Calculated properties

Within r2SCAN, ZrSr2O4 (Pbam, orthorhombic) is found to have an E_form of -3.40 eV/atom.